Q: What does r²SCAN ΔSCF on r²SCAN+rVV10 geometries give for a surface O atom (bonded to H and Si, and to Ru of the adsorbate; level with the adsorbate-free surface's top heavy atom) beside the adsorbed product of the step O-H* + RuCp2 → O-Ru(C5H5)* + CpH on OH-terminated α-cristobalite SiO2(101) bearing 4.9 single Si–OH groups per square nanometer (0.61 nm⁻² coverage) (remark: its lab check passed, but had no case like this; the product may have lower forms)?
A: The oxygen 1s ionisation energy referred to the adsorbate-free surface's vacuum level after calibration against a single measured line is 539.25 eV, the ΔBE(O 1s) vs. the substrate peak is 1.28 eV, the initial-state term of ΔEB(O 1s) relative to the substrate line is 1.17 eV and the final-state contribution to the O 1s core-level shift relative to the substrate peak is 0.11 eV.

Q: What does transition-state theory on rev-vdW-DF2//r²SCAN+rVV10 give for MoCl5 adsorbed on a full inhibitor layer of ethanol (bound by EtOH + OH* → C2H5O* + H2O; 5.9 per nm²) on amorphous HfO2 with 6.7 OH/nm² (1.19 nm² supercell) (remark: not checked against measurements; one patch of a glass that a learned potential made; with estimated vibrations)?
A: The Arrhenius activation energy of molecular desorption at 400 °C is 0.48 eV, the log10 of the molecular desorption rate constant in s⁻¹ at 250 °C is 11.9 and the log10 of the molecular desorption rate constant in s⁻¹ at 400 °C is 13.0.

Task: estimate the RPBE on rescaled r²SCAN geometries result for a free-standing (100) nanofilm (thickness 1.79 nm) of Ni1 Si1 (space group Pnma, orthorhombic) (28-atomic-layer slab, Si-terminated on both sides, unrelaxed spacing of 0.87 Å to the subsurface Ni layer).
Answer: N(EF) 0.492 states/(eV atom)

Q: What does B2GP-PLYP-D3(BJ)//ωB97X-D3(BJ) give for the gas-phase dissociative electron attachment e⁻ + SnH3(SiMe3) → SnH2(SiMe3)⁻ + H (remark: not checked against measurements)?
A: The thermodynamic threshold (T = 0 K) is 1.21 eV.

Task: estimate the r²SCAN+rVV10 result for the reaction Ti* + 4 CH3COOH(g) → Ti vacancy holding 4 H + Ti(CH3COO)4(g) at a top Ti atom (originally bonded to 5 O) on bare rutile TiO2(110) (1.15 nm² cell) (remark: this method missed its lab check on which materials etch; sensitive to the slab's thickness).
Answer: overall reaction energy per atom removed -1.55 eV

Q: What does ωB97M(2)//PBE0-D3(BJ) give for the gas-phase reaction [GaH2(OtBu)]2 → 2 GaH2(OtBu) (remark: not checked against measurements)?
A: The ΔH_diss(298 K) is 198.7 kJ mol⁻¹.

Task: estimate the r²SCAN+rVV10 result for Pt adsorbed on free-standing single-layer InSe (remark: such values missed their lab check).
Answer: transition level ε(+1/0) measured from the VBM 0.02 eV, transition level ε(+1/0) measured down from the CBM 2.05 eV, (+1/0) charge transition level relative to the vacuum level -6.25 eV, transition level ε(0/-1) measured from the VBM 2.13 eV, transition level ε(0/-1) measured down from the CBM -0.06 eV and (0/-1) charge transition level relative to the vacuum level -4.14 eV

Task: estimate the r²SCAN ΔSCF on r²SCAN+rVV10 geometries result for an O atom (in O2; bonded to O, and to Si of the surface; one of 2 alike) of reacted O2 (inserted into a surface Si-Si bond) on dimerized (100) face of Si0.5Ge0.5, each dimer carrying OH on its silicon atom and H on its germanium atom, with the OH groups zigzagging from side to side along the row (0.82 nm⁻² coverage) (remark: not checked against measurements; one random arrangement of the alloy; other products may be lower; less sure, as electrons probably drifted into a level that the hole pulls down).
Answer: EB(O 1s) − EB(O 1s of O bonded to 2 H in gas-phase H2O) -3.86 eV and screening contribution to the O 1s binding energy shift with respect to O bound to 2 H atoms in gaseous H2O -5.12 eV

Q: What does binary-encounter-Bethe (BEB) theory on Hartree-Fock orbitals with an ωB97M-V threshold give for gaseous SiMe2Br2 (name: dibromodimethylsilane) (remark: not checked against measurements)?
A: The 100 eV total electron ionisation (EI) cross-section is 15.4 Å², the 200 eV total electron ionisation (EI) cross-section is 11.7 Å², the 500 eV total electron ionisation (EI) cross-section is 6.65 Å² and the 1000 eV total electron ionisation (EI) cross-section is 3.97 Å².

Q: What does LAK on r²SCAN geometries give for an O atom (bonded to 2 In, 1 Ga and 1 Zn; 3.04 Å from the defect) at an O vacancy holding one H (charge -1; as H on metal; the missing O was bonded to 2 In and 1 Ga; nearest metals Zn at 1.7 Å, In at 2.0 Å, In at 2.5 Å, Zn at 3.0 Å and Ga at 3.5 Å) in a-InGaZnO4 cooled at a rate of 270 × 10¹² K/s (remark: such values missed their lab check; a learned potential made the glass; it may ionize in a larger cell; metals trap two of the electrons, and in HSE06 such forms are almost never as stable as charge +1)?
A: The ¹⁷O quadrupolar coupling constant C_Q is 1.67 MHz.

Task: estimate the RPBE on r²SCAN geometries result for Si impurity in Mo1 N1 (space group Pnma, orthorhombic) (chemical potentials bounded by the elemental phases or spontaneous vacancy formation, competing compounds not considered) (remark: not checked against measurements; the perfect host can distort, which makes this less sure; this route is in doubt).
Answer: equilibrium interstitial diffusion activation energy Q in the Mo-rich limit, measured from its lowest-energy site 5.82 eV and equilibrium interstitial diffusion activation energy Q in the N-rich limit, measured from its lowest-energy site 6.26 eV

Task: estimate the CCSD(T)//ωB97X-D3(BJ) result for the gas-phase dissociative ionization e⁻ + PH2F → PH2 + F⁺ + 2 e⁻ (remark: not checked against measurements).
Answer: thermodynamic threshold (T = 0 K) 22.03 eV